{"compound": "Sr3SSe2", "space_group": "P-3m1", "system": "+1% uniaxial strain along [1-100], other dimensions held", "method": "r2SCAN", "lowest optical phonon at the zone centre (negative if imaginary) [cm⁻¹]": 77.54}
{"compound": "FeSeS", "space_group": "Pmn21", "system": "+1.5% shear strain between [010] and [001]", "method": "r2SCAN", "lowest optical phonon at the zone centre (negative if imaginary) [cm⁻¹]": 165.0, "mean lattice thermal conductivity at 300 K [W/(m K)]": 25.05, "mean lattice thermal conductivity at 300 K with a single isotope of each element [W/(m K)]": 27.75}
{"compound": "WZrO4", "space_group": "Imm2", "method": "PBEsol", "lowest optical phonon at the zone centre (negative if imaginary) [cm⁻¹]": 36.83}
{"compound": "Sn2Ge5Si", "space_group": "P3m1", "system": "+3% uniaxial strain along [0001]", "method": "r2SCAN", "lowest optical phonon at the zone centre (negative if imaginary) [cm⁻¹]": 45.12}
{"compound": "WO2", "space_group": "Fm-3m", "system": "+1% biaxial strain in the (001) plane, other dimensions held", "method": "HSE06", "lowest optical phonon at the zone centre (negative if imaginary) [cm⁻¹]": -274.5}
{"compound": "InGaAl3Sb5", "space_group": "Imm2", "method": "PBEsol", "lowest optical phonon at the zone centre (negative if imaginary) [cm⁻¹]": 37.71}
{"compound": "Ba2ZrTaO6", "space_group": "P4/mmm", "method": "PBEsol", "lowest optical phonon at the zone centre (negative if imaginary) [cm⁻¹]": 82.17, "resistivity from phonons at 300 K (in the basal plane) [μΩ cm]": 18.20, "resistivity from phonons at 300 K (along c) [μΩ cm]": 17.74, "electron-phonon coupling constant λ": 0.221, "electrons' mean free path at 300 K [nm]": 12.65}
{"compound": "Hg4SSeTe2", "space_group": "I-42m", "system": "+2.4% uniaxial strain along [110], other dimensions held", "method": "r2SCAN", "lowest optical phonon at the zone centre (negative if imaginary) [cm⁻¹]": 12.88}
{"compound": "PtAg3", "space_group": "Pm-3m", "system": "-1% uniaxial strain along [001]", "method": "EAM (force field)", "lowest optical phonon at the zone centre (negative if imaginary) [cm⁻¹]": 101.6}
{"compound": "Zr2GaSi2", "space_group": "C2/c", "method": "PBEsol", "lowest optical phonon at the zone centre (negative if imaginary) [cm⁻¹]": 103.6, "electron-phonon coupling constant λ": 0.518, "electrons' mean free path at 300 K [nm]": 4.458}
{"compound": "YPd2Al3", "space_group": "P6/mmm", "system": "+1.5% biaxial strain in the (10-10) plane", "method": "PET-OMat-S (machine-learned potential)", "lowest optical phonon at the zone centre (negative if imaginary) [cm⁻¹]": 102.3}
{"compound": "HfTiN2O", "space_group": "I4mm", "system": "-1.6% biaxial strain in the (110) plane", "method": "r2SCAN", "lowest optical phonon at the zone centre (negative if imaginary) [cm⁻¹]": 167.5, "mean electronic relative permittivity": 6.413, "long-wavelength refractive index (mean over directions)": 2.532}